Relaxed structures from a DFT study of these cases:
- a Ga vacancy with added 2 H near the interface of amorphous Al2O3 on amorphous InGaZnO4
- a Ga vacancy near the interface of amorphous Al2O3 on amorphous InGaZnO4

They can include metastable forms and reference structures, such as a clean host or a free molecule. Learned potentials proposed many of the starting structures, and made any amorphous part.

A periodic cell (Al52Ga19H2In20O158Zn20, charge +1), relaxed in r2SCAN:
271
Lattice="11 0 0 0 11 0 0 0 25.6374" pbc="T T T"
Ga 8.366 3.728 0.242
O 7.566 9.473 0.251
O 0.283 9.907 0.271
In 2.607 3.924 0.511
Zn 3.566 0.49 0.65
Zn 6.906 0.236 0.7
O 5.751 7.183 0.799
Ga 5.722 5.277 1.097
In 3.587 7.477 1.103
In 9.4 9.069 1.058
O 5.833 3.2 1.211
O 8.997 5.267 1.21
In 10.949 6.119 1.162
O 1.386 7.694 1.191
O 3.864 5.345 1.397
O 9.085 2.609 1.58
Zn 10.98 2.884 1.617
O 3.326 9.803 1.629
O 3.147 2.163 1.689
O 0.444 0.965 1.764
Zn 1.452 9.615 1.869
O 0.935 4.442 2.214
O 5.778 0.266 2.375
O 8.77 10.593 2.479
Ga 5.634 2.088 2.589
O 9.629 7.547 2.577
O 6.391 5.502 2.926
Zn 8.456 5.826 3.009
Ga 10.346 0.309 3.06
O 4.244 7.678 3.136
Zn 8.667 2.874 3.39
Ga 2.756 1.971 3.457
O 0.375 9.733 3.537
In 4.262 9.855 3.507
O 1.008 6.698 3.809
O 7.025 2.082 3.875
Zn 4.91 4.675 3.928
O 4.503 2.668 3.991
Ga 1.356 4.856 3.976
Ga 10.705 7.992 4.013
In 7.346 10.907 4.131
O 2.915 0.335 4.227
Zn 2.835 7.115 4.321
In 6.032 7.303 4.25
O 1.582 2.961 4.437
O 9.304 4.381 4.389
O 6.029 9.356 4.447
O 9.998 1.445 4.47
O 3.17 5.167 4.614
O 7.95 6.847 4.965
Zn 1.595 10.17 5.048
O 2.932 8.804 5.223
Zn 10.735 3.146 5.399
Ga 5.716 2.393 5.51
O 8.701 10.023 5.506
O 6.138 4.225 5.563
O 10.621 8.116 5.837
O 0.751 4.821 5.91
O 6.474 0.813 5.985
In 8.162 4.984 6.015
O 5.172 6.904 6.145
In 2.658 3.889 6.348
In 9.77 0.519 6.432
In 8.602 8.204 6.605
Zn 0.258 6.467 6.713
O 4.257 2.49 6.808
O 0.787 10.682 6.758
In 3.789 8.161 7.022
O 9.739 2.592 7.056
Zn 5.497 5.287 7.194
Zn 2.641 0.681 7.284
O 1.627 2.35 7.319
O 9.352 6.232 7.373
O 4.098 10.266 7.509
O 3.581 5.176 7.74
O 1.661 7.571 7.657
In 6.304 10.666 7.691
Ga 0.699 9.158 7.826
O 7.303 4.418 7.93
O 6.987 8.679 7.894
O 8.415 0.387 8.079
In 8.051 2.499 8.521
O 9.973 9.005 8.546
Ga 4.434 2.279 8.639
In 0.25 2.931 8.732
O 6.117 1.63 8.793
Zn 8.687 5.419 9.024
O 4.079 8.126 9.144
O 3.317 0.929 9.291
O 1.759 9.609 9.364
Ga 3.685 5.212 9.547
O 5.531 5.917 9.464
Ga 3.828 10.002 9.536
O 9.493 3.737 9.648
O 10.968 1.098 9.67
Zn 2.087 7.614 9.701
In 6.175 7.995 9.749
H 6.099 5.266 9.892
In 9.362 10.873 9.869
O 4.298 3.489 10.043
O 1.685 3.927 9.979
O 5.731 10.166 9.97
Ga 9.802 7.914 10.07
Zn 1.615 0.342 10.239
O 8.189 6.973 10.177
O 0.241 6.852 10.263
O 8.12 1.443 10.578
Zn 6.254 0.962 10.693
O 2.85 6.189 10.867
Ga 2.874 2.977 11.15
O 9.695 9.372 11.241
In 0.871 5.285 11.466
O 3.291 9.859 11.514
O 2.159 1.443 11.709
In 9.256 2.746 11.731
O 5.812 7.962 11.95
Zn 7.915 6.367 12.11
O 5.159 1.462 12.189
O 0.052 3.56 12.3
O 8.373 4.583 12.326
O 5.856 6.5 12.325
O 3.15 4.149 12.598
Zn 4.669 10.621 12.588
Zn 3.906 6.049 12.682
O 10.155 1.004 12.788
Ga 2.218 9.09 12.854
Ga 0.953 1.25 13.044
Ga 9.78 9.102 13.087
O 8.287 7.961 13.175
O 0.509 8.294 13.232
O 3.296 7.737 13.418
H 3.075 3.731 13.474
Ga 5.926 2.322 13.605
O 7.798 2.262 13.596
O 0.639 5.617 13.554
Ga 6.576 8.419 13.712
O 1.7 10.665 13.76
O 6.033 4.129 13.885
O 6.11 10.219 13.877
Al 7.928 4.133 13.979
Al 0.174 3.988 14.121
O 1.145 2.49 14.325
Al 0.624 7.035 14.558
O 9.613 10.047 14.624
In 9.335 1.187 14.786
O 9.52 3.7 14.8
O 7.625 5.657 14.931
O 4.037 5.734 15.007
O 5.739 7.562 15.137
O 5.352 1.577 15.246
Al 5.792 5.442 15.177
Al 3.654 7.53 15.21
O 3.291 9.351 15.437
Al 6.234 0.029 15.499
O 10.2 7.307 15.542
Al 1.92 10.465 15.508
O 1.978 6.857 15.623
O 3.123 3.439 15.79
O 0.745 4.302 15.955
Al 2.498 5.125 16.004
O 7.827 0.47 16.107
Al 1.487 2.527 16.111
Al 8.6 6.597 16.124
Al 9.879 9.03 16.09
O 2.293 0.953 16.303
O 8.194 8.386 16.295
Al 4.644 2.83 16.404
O 0.564 9.688 16.355
O 10.592 1.914 16.459
O 5.771 4.224 16.583
O 5.663 9.825 16.633
Al 9.835 3.602 16.684
Al 6.509 8.205 16.903
O 9.057 5.191 17.134
Al 4.031 9.403 17.059
O 8.069 2.927 17.196
O 4.09 7.655 17.202
O 6.934 6.447 17.336
Al 7.289 4.536 17.519
Al 7.92 1.257 17.715
O 2.569 5.299 17.783
O 4.346 2.008 17.908
O 1.607 2.62 18.032
O 2.865 10.22 17.96
Al 1.092 9.631 18.098
Al 2.706 1.07 18.193
Al 2.89 6.949 18.347
O 10.369 3.534 18.479
O 1.455 7.96 18.495
O 10.258 9.137 18.505
O 6.506 0.63 18.565
O 6.79 8.581 18.648
O 9.32 0.827 18.722
Al 10.918 1.819 18.659
Al 1.263 4.352 18.657
O 0.905 0.259 18.833
O 0.194 5.749 18.943
Al 7.303 6.899 19.126
Al 9.497 5.072 19.213
Al 10.791 7.466 19.24
O 7.524 4.813 19.28
O 9.042 6.888 19.301
Al 5.169 1.611 19.474
Al 6.389 10.101 19.615
Al 9.458 10.287 19.63
O 3.445 0.983 19.925
O 4.737 9.395 19.904
O 3.547 6.773 19.963
O 1.995 4.24 20.334
O 6.051 6.503 20.341
O 0.489 1.956 20.448
O 6.001 2.964 20.406
O 7.956 10.027 20.474
Al 0.961 0.225 20.734
Al 6.235 4.756 20.77
O 5.777 0.511 20.888
O 9.779 4.722 20.947
Al 4.939 7.856 20.863
O 2.086 9.799 20.857
Al 3.773 10.502 20.919
O 0.167 7.553 20.97
Al 3.003 5.527 21.073
O 10.412 10.425 21.075
Al 1.347 3.037 21.484
Al 6.612 1.869 21.745
O 4.435 4.673 21.703
Al 0.058 5.842 21.771
Al 1.71 8.185 21.792
O 6.213 8.626 21.937
O 1.815 6.272 22.138
O 3.588 8.179 22.088
Al 7.621 9.566 22.154
O 8.282 2.342 22.293
O 7.233 4.89 22.323
O 1.023 0.474 22.544
O 2.732 2.478 22.517
Al 8.934 4.211 22.453
O 0.444 3.978 22.636
O 3.941 10.95 22.728
Al 4.171 3.423 22.934
Al 10.635 10.22 22.866
O 9.825 6.021 23.044
O 9.113 9.067 22.994
O 5.648 2.454 23.129
O 7.143 0.076 23.154
Al 2.516 0.854 23.292
O 0.804 8.863 23.299
Al 4.171 7.915 23.699
Al 5.406 10.791 23.742
Al 8.46 1.331 23.78
Al 6.622 5.763 23.753
O 5.066 6.454 23.819
Al 9.292 7.475 23.788
O 9.98 0.465 24.18
O 9.342 3.738 24.248
Al 0.123 3.928 24.332
O 7.628 7.141 24.306
O 5.292 9.154 24.433
O 4.082 3.481 24.709
O 2.826 8.009 24.823
O 2.162 0.522 24.955
Al 5.74 2.656 25.034
Al 1.056 8.384 25.037
O 6.712 4.582 25.139
O 5.211 0.821 25.215
O 7.517 1.936 25.18
O 1.036 5.119 25.25
O 10.288 7.65 25.262
Al 6.54 8.191 25.255
O 0.586 2.555 25.351
Al 0.443 0.729 25.48

A periodic cell (Al52Ga19H2In20O158Zn20, charge +1), relaxed in r2SCAN:
271
Lattice="11 0 0 0 11 0 0 0 25.6374" pbc="T T T"
O 7.572 9.471 0.247
Ga 8.34 3.727 0.263
O 0.268 9.902 0.277
In 2.584 3.934 0.504
Zn 6.913 0.231 0.697
Zn 3.551 0.496 0.654
O 5.717 7.18 0.759
Ga 5.703 5.28 1.098
O 8.966 5.299 1.138
In 3.564 7.475 1.117
In 9.397 9.058 1.084
O 5.833 3.202 1.204
In 10.931 6.118 1.168
O 1.368 7.693 1.187
O 3.846 5.349 1.373
O 3.086 2.169 1.63
O 9.071 2.634 1.606
Zn 10.974 2.876 1.631
O 3.33 9.793 1.612
O 0.419 0.957 1.76
Zn 1.455 9.616 1.873
O 0.907 4.455 2.211
O 5.811 0.258 2.373
O 8.779 10.584 2.487
Ga 5.766 2.088 2.59
O 9.619 7.528 2.592
O 6.384 5.52 2.912
Zn 8.44 5.786 2.97
Ga 10.357 0.289 3.079
O 4.24 7.669 3.142
Ga 2.814 1.979 3.411
Zn 8.794 2.859 3.477
O 0.382 9.717 3.536
In 4.259 9.846 3.497
O 1.028 6.708 3.808
O 7.116 2.063 3.876
O 4.559 2.651 3.916
Zn 4.943 4.659 3.953
Ga 1.313 4.861 3.982
Ga 10.708 7.98 4.025
In 7.349 10.872 4.135
O 2.905 0.333 4.163
O 9.335 4.495 4.285
In 6.003 7.282 4.301
O 1.643 2.974 4.382
Zn 2.847 7.112 4.363
O 10.074 1.442 4.49
O 6.005 9.342 4.47
O 3.179 5.162 4.596
Zn 1.597 10.201 5.048
O 7.887 6.852 5.062
O 2.94 8.837 5.214
Ga 5.712 2.365 5.493
O 8.729 9.988 5.475
Zn 0.051 2.917 5.602
O 6.125 4.192 5.558
O 10.631 8.102 5.845
O 0.802 4.822 5.917
O 6.512 0.804 5.966
In 8.266 4.945 5.978
O 5.015 6.828 6.149
In 2.744 3.904 6.3
In 9.735 0.484 6.441
O 4.141 2.268 6.641
In 8.611 8.193 6.635
Zn 0.259 6.461 6.733
O 0.781 10.698 6.747
O 9.704 2.564 7.039
In 3.827 8.268 7.017
Zn 2.707 0.815 7.218
O 1.479 2.407 7.154
Zn 5.663 5.349 7.263
O 9.379 6.24 7.41
O 4.083 10.336 7.53
O 1.705 7.573 7.655
In 6.262 10.741 7.713
O 7.401 4.372 7.816
Ga 0.752 9.181 7.826
O 6.966 8.744 7.863
O 3.926 4.492 7.975
O 8.38 0.369 8.088
In 8.046 2.494 8.505
Ga 4.401 2.587 8.542
O 10.035 9.003 8.568
O 6.051 1.766 8.7
In 0.213 2.954 8.72
Zn 8.533 5.447 9.035
O 4.071 8.2 9.142
O 3.275 1.156 9.234
O 5.808 6.026 9.246
O 1.798 9.684 9.347
Ga 3.793 10.083 9.522
O 9.454 3.755 9.64
O 10.881 1.14 9.691
Ga 4.241 5.239 9.706
Zn 2.199 7.57 9.671
In 6.185 8.02 9.698
In 9.314 10.847 9.873
O 1.661 3.817 9.966
O 5.687 10.262 9.96
Zn 1.579 0.441 10.149
Ga 9.941 7.898 10.091
O 8.308 7.027 10.196
O 4.487 3.463 10.279
O 0.417 6.893 10.374
Zn 6.132 1.141 10.604
O 8.06 1.431 10.563
O 3.032 6.12 10.788
Ga 2.92 2.915 11.072
O 9.78 9.384 11.248
In 1.008 5.198 11.451
O 3.316 9.848 11.517
In 9.258 2.734 11.646
O 2.161 1.413 11.706
O 5.848 8.02 11.936
Zn 7.952 6.357 12.04
O 5.139 1.458 12.219
O 0.044 3.513 12.287
O 8.436 4.581 12.328
O 5.906 6.554 12.301
Zn 4.739 10.594 12.519
O 2.97 4.164 12.55
Zn 3.944 6.132 12.561
O 10.161 1.003 12.805
Ga 2.223 9.143 12.849
Ga 0.958 1.274 13.039
Ga 9.796 9.114 13.078
O 8.318 7.954 13.182
O 0.531 8.318 13.265
H 2.736 3.705 13.375
O 3.249 7.74 13.428
O 7.789 2.229 13.568
Ga 5.928 2.323 13.601
O 0.581 5.582 13.559
Ga 6.615 8.43 13.696
O 1.712 10.695 13.797
O 6.107 4.128 13.898
Al 7.963 4.1 13.944
O 6.105 10.212 13.901
Al 0.093 3.953 14.058
O 1.156 2.532 14.345
Al 0.649 7.022 14.508
O 9.623 10.037 14.633
O 4.233 5.737 14.692
In 9.283 1.158 14.755
O 9.495 3.622 14.816
H 3.788 4.867 14.841
O 7.745 5.666 14.904
Al 5.968 5.508 15.134
O 5.774 7.537 15.139
Al 3.657 7.51 15.194
O 5.31 1.62 15.264
Al 6.177 0.043 15.51
O 3.279 9.302 15.467
Al 1.953 10.473 15.536
O 2.031 6.699 15.571
O 10.285 7.293 15.587
O 3.112 3.671 15.778
O 7.781 0.47 16.103
Al 1.353 2.47 16.14
O 0.574 4.24 16.061
Al 8.673 6.589 16.137
Al 9.926 9.027 16.082
O 2.324 1.002 16.29
Al 2.112 5.079 16.263
O 8.254 8.373 16.305
Al 4.614 2.906 16.401
O 0.586 9.701 16.374
O 10.56 1.865 16.485
O 5.762 4.297 16.546
O 5.646 9.791 16.631
Al 9.795 3.568 16.712
Al 6.577 8.222 16.897
Al 4.028 9.338 17.097
O 8.031 2.919 17.214
O 9.046 5.17 17.157
O 4.029 7.574 17.189
O 6.949 6.456 17.324
Al 7.274 4.544 17.526
Al 7.882 1.241 17.716
O 4.319 2.087 17.908
O 2.463 5.277 17.936
O 2.85 10.225 17.923
O 1.573 2.62 18.037
Al 1.086 9.62 18.12
Al 2.699 1.083 18.192
Al 2.869 6.934 18.414
O 10.323 3.5 18.528
O 1.437 7.941 18.5
O 10.259 9.125 18.527
O 6.459 0.617 18.552
O 6.785 8.581 18.646
O 9.285 0.802 18.72
Al 10.874 1.784 18.677
O 0.895 0.255 18.832
Al 1.159 4.294 18.799
O 0.132 5.732 18.964
Al 7.273 6.895 19.137
Al 9.443 5.067 19.249
O 7.495 4.812 19.284
O 9.007 6.891 19.33
Al 10.761 7.454 19.27
Al 5.152 1.616 19.466
Al 6.358 10.088 19.632
Al 9.439 10.271 19.637
O 3.437 0.974 19.9
O 4.696 9.367 19.866
O 3.52 6.756 20.015
O 6.015 6.489 20.336
O 5.998 2.939 20.411
O 1.942 4.223 20.418
O 0.471 1.947 20.451
O 7.936 10.044 20.473
Al 0.945 0.213 20.738
Al 6.2 4.738 20.787
O 2.071 9.795 20.843
O 5.734 0.485 20.875
Al 4.914 7.847 20.875
Al 3.768 10.495 20.914
O 9.756 4.715 20.971
O 0.162 7.53 20.99
Al 2.976 5.509 21.13
O 10.397 10.416 21.077
Al 1.308 2.991 21.547
O 4.417 4.635 21.696
Al 6.599 1.824 21.756
Al 0.045 5.821 21.819
Al 1.695 8.186 21.816
O 6.202 8.646 21.882
O 3.57 8.206 22.094
O 1.801 6.272 22.189
Al 7.608 9.575 22.154
O 8.266 2.338 22.277
O 7.206 4.885 22.323
O 1.007 0.485 22.535
O 2.718 2.457 22.536
Al 8.898 4.196 22.464
O 0.412 3.969 22.663
O 3.925 10.945 22.723
Al 4.161 3.398 22.943
Al 10.612 10.223 22.876
O 9.094 9.063 22.99
O 7.122 0.098 23.126
O 5.633 2.428 23.128
O 9.796 6.005 23.072
Al 2.5 0.832 23.305
O 0.791 8.877 23.303
O 5.032 6.444 23.746
Al 4.151 7.917 23.707
Al 5.39 10.803 23.745
Al 8.466 1.369 23.789
Al 6.591 5.763 23.752
Al 9.266 7.472 23.8
O 9.966 0.465 24.174
O 9.304 3.682 24.243
O 7.593 7.149 24.288
Al 0.082 3.915 24.358
O 5.297 9.153 24.405
O 4.072 3.479 24.707
O 2.81 8.014 24.824
O 2.14 0.496 24.956
Al 5.725 2.655 25.042
Al 1.04 8.388 25.046
O 6.685 4.579 25.125
O 5.196 0.818 25.218
O 7.501 1.926 25.189
O 1.004 5.115 25.246
O 10.271 7.657 25.26
Al 6.534 8.204 25.258
O 0.563 2.542 25.352
Al 0.429 0.721 25.5

A periodic cell (Al52Ga19H2In20O158Zn20, charge -1), relaxed in r2SCAN:
271
Lattice="11 0 0 0 11 0 0 0 25.6374" pbc="T T T"
Ga 8.352 3.734 0.239
O 7.568 9.473 0.224
O 0.274 9.899 0.242
In 2.574 3.935 0.492
Zn 6.91 0.23 0.702
Zn 3.544 0.517 0.655
O 5.731 7.176 0.753
Ga 5.694 5.274 1.093
O 8.961 5.309 1.12
In 3.574 7.487 1.094
In 9.399 9.073 1.053
O 5.8 3.2 1.189
In 10.93 6.121 1.161
O 1.372 7.699 1.161
O 3.835 5.362 1.333
O 3.049 2.176 1.632
O 9.069 2.648 1.59
Zn 10.974 2.87 1.606
O 3.326 9.804 1.602
O 0.389 0.948 1.725
Zn 1.449 9.627 1.851
O 0.905 4.448 2.184
O 5.797 0.275 2.364
O 9.598 7.54 2.548
O 8.762 10.593 2.457
Ga 5.778 2.106 2.593
O 6.368 5.51 2.901
Zn 8.419 5.798 2.955
Ga 10.338 0.297 3.07
O 4.242 7.667 3.114
Ga 2.803 2.001 3.424
Zn 8.816 2.873 3.474
O 0.363 9.721 3.498
In 4.226 9.851 3.506
O 0.996 6.701 3.733
O 7.137 2.079 3.85
O 4.554 2.661 3.904
Zn 4.943 4.669 3.981
Ga 1.285 4.858 3.969
Ga 10.685 7.981 3.982
In 7.328 10.892 4.118
O 2.862 0.343 4.156
O 9.329 4.529 4.261
Zn 2.817 7.104 4.293
In 5.982 7.284 4.311
O 1.609 2.99 4.373
O 5.991 9.346 4.439
O 10.072 1.457 4.473
O 3.159 5.17 4.568
O 7.875 6.862 5.032
O 2.895 8.825 5.131
Zn 1.55 10.194 5.052
Ga 5.655 2.399 5.524
O 8.704 10.042 5.47
Zn 0.054 2.938 5.637
O 6.117 4.207 5.569
O 10.59 8.12 5.782
O 6.434 0.812 5.905
O 0.794 4.885 5.897
In 8.271 4.958 5.976
O 4.981 6.82 6.144
In 2.72 3.996 6.341
In 9.695 0.542 6.462
O 4.082 2.345 6.622
In 8.598 8.223 6.611
Zn 0.253 6.527 6.731
O 0.728 10.729 6.728
O 9.643 2.639 6.999
In 3.782 8.295 6.964
Zn 2.679 0.877 7.145
O 1.429 2.484 7.156
Zn 5.649 5.388 7.34
O 9.387 6.279 7.383
O 3.993 10.366 7.379
O 1.662 7.668 7.626
In 6.22 10.782 7.66
O 7.402 4.46 7.818
O 6.944 8.761 7.794
Ga 0.713 9.269 7.891
O 3.898 4.541 8.022
O 8.342 0.417 8.096
In 8.041 2.56 8.519
O 6.033 1.92 8.609
Ga 4.337 2.66 8.574
O 9.999 9.043 8.615
In 0.227 3.037 8.786
Zn 8.581 5.485 9.031
O 3.244 1.168 9.119
O 4.081 8.276 9.06
O 5.757 6.045 9.316
O 1.777 9.746 9.372
Ga 3.757 10.151 9.426
O 10.877 1.128 9.553
O 9.447 3.789 9.647
In 6.162 8.055 9.638
Zn 2.159 7.626 9.651
O 5.617 10.45 9.694
Ga 4.172 5.293 9.815
In 9.292 10.904 9.913
O 1.688 3.854 10.006
Zn 1.596 0.567 10.093
Ga 9.877 7.899 10.141
O 8.255 7 10.197
O 4.466 3.479 10.328
O 0.366 6.924 10.384
Zn 6.087 1.239 10.498
O 8.045 1.508 10.559
O 2.981 6.285 10.741
Ga 2.914 3.042 11.268
O 9.549 9.371 11.299
O 3.419 9.78 11.457
In 1.188 5.296 11.557
O 6.469 8.906 11.611
H 7.352 9.305 11.586
O 2.187 1.434 11.678
In 9.233 2.796 11.719
Zn 7.653 6.272 11.992
O 5.24 1.241 12.192
O 0.063 3.527 12.294
Zn 5.075 10.309 12.344
O 8.247 4.527 12.38
O 2.944 4.285 12.606
O 10.131 0.978 12.737
O 5.802 6.616 12.69
H 3.948 7.466 12.7
Ga 2.246 9.232 12.77
Ga 0.928 1.315 12.967
Ga 9.748 8.986 13.129
Zn 4.572 5.114 13.183
O 0.589 8.332 13.221
O 8.359 7.747 13.293
O 3.417 7.864 13.416
O 0.479 5.627 13.54
Ga 5.946 2.094 13.609
Ga 6.529 8.108 13.636
O 7.815 2.175 13.707
O 1.692 10.713 13.745
O 5.936 3.893 13.882
Al 7.803 4.065 14.024
O 6.18 9.972 13.986
Al 0.127 3.973 14.089
O 0.981 2.41 14.385
Al 0.657 7.037 14.49
O 9.625 9.972 14.658
In 9.37 1.113 14.773
O 9.476 3.743 14.833
O 7.52 5.57 15.04
O 4.15 5.714 15.201
O 5.368 1.434 15.289
Al 3.703 7.516 15.266
O 5.74 7.591 15.336
O 2.034 6.797 15.502
O 10.286 7.288 15.549
O 3.281 9.325 15.471
Al 1.919 10.457 15.474
Al 6.264 10.889 15.508
O 3.114 3.387 15.831
Al 5.843 5.716 15.783
O 0.733 4.277 15.973
Al 2.508 5.071 15.995
Al 8.723 6.518 15.985
O 7.857 0.363 16.14
Al 1.477 2.502 16.109
Al 9.905 8.989 16.147
O 2.273 0.921 16.323
Al 4.65 2.742 16.371
O 8.253 8.231 16.387
O 0.586 9.669 16.36
O 10.567 1.882 16.525
Al 9.833 3.586 16.669
O 5.775 4.109 16.703
O 5.667 9.807 16.756
Al 6.56 8.219 16.95
Al 4.018 9.386 17.096
O 8.098 2.868 17.226
O 9.005 5.188 17.159
O 4.001 7.641 17.247
O 6.682 6.357 17.387
Al 7.305 4.419 17.583
Al 7.922 1.195 17.71
O 2.523 5.291 17.778
O 4.334 1.945 17.902
O 1.593 2.596 18.044
O 2.859 10.204 18.004
Al 1.098 9.623 18.093
Al 2.695 1.053 18.19
Al 2.829 6.926 18.369
O 10.363 3.537 18.482
O 1.408 7.949 18.511
O 10.217 9.117 18.472
O 6.516 0.606 18.6
Al 10.896 1.797 18.614
Al 1.224 4.331 18.638
O 9.308 0.805 18.743
O 6.811 8.526 18.698
O 0.877 0.234 18.834
O 0.169 5.746 18.945
Al 7.254 6.822 19.145
Al 9.489 5.059 19.225
Al 10.747 7.455 19.243
O 7.518 4.781 19.317
O 8.998 6.858 19.321
Al 5.151 1.574 19.465
Al 6.378 10.066 19.63
Al 9.447 10.269 19.626
O 3.417 0.972 19.94
O 4.718 9.366 19.89
O 3.508 6.754 19.975
O 1.959 4.23 20.326
O 0.458 1.937 20.439
O 5.98 2.922 20.408
O 6.003 6.452 20.359
O 7.949 10.035 20.486
Al 0.945 0.212 20.721
Al 6.188 4.71 20.791
O 5.733 0.468 20.895
Al 4.914 7.831 20.856
O 2.071 9.784 20.855
Al 3.763 10.484 20.914
O 9.766 4.698 20.954
O 0.14 7.531 20.972
Al 2.973 5.5 21.075
O 10.409 10.384 21.065
Al 1.321 3.016 21.468
Al 6.589 1.817 21.746
O 4.403 4.63 21.689
Al 0.044 5.818 21.781
Al 1.692 8.174 21.784
O 6.21 8.606 21.898
O 1.799 6.264 22.142
O 3.573 8.18 22.079
Al 7.605 9.556 22.153
O 8.257 2.322 22.272
O 7.204 4.865 22.322
Al 8.898 4.185 22.442
O 0.998 0.46 22.533
O 2.706 2.453 22.501
O 0.445 3.974 22.628
O 3.917 10.932 22.73
Al 4.145 3.387 22.926
Al 10.618 10.205 22.859
O 9.803 6 23.047
O 9.095 9.054 22.989
O 7.12 0.076 23.138
O 5.625 2.423 23.12
Al 2.49 0.835 23.284
O 0.789 8.851 23.285
Al 6.595 5.753 23.746
Al 4.159 7.907 23.687
Al 5.383 10.795 23.744
Al 8.45 1.342 23.778
O 5.037 6.434 23.759
Al 9.274 7.46 23.784
O 9.957 0.455 24.163
O 9.315 3.693 24.218
Al 0.094 3.92 24.319
O 7.602 7.135 24.279
O 5.294 9.144 24.402
O 4.057 3.466 24.691
O 2.817 8.012 24.803
O 2.142 0.511 24.944
Al 5.719 2.652 25.032
Al 1.044 8.377 25.026
O 6.685 4.569 25.117
O 5.194 0.815 25.214
O 7.5 1.927 25.177
O 1.001 5.122 25.225
O 10.273 7.65 25.245
Al 6.539 8.195 25.243
O 0.559 2.546 25.322
Al 0.423 0.723 25.472
